Simulation summary

YPtP [P-6m2] / vdW-DF2 / calculated Eg 0.00 eV
trigonal Pb5SnSe6 [P-3m1], +1% [0001] uniaxial strain / PBEsol / strain-induced change in total energy 0.426 meV per atom / stress along the uniaxial loading direction (positive for tension) 0.505 GPa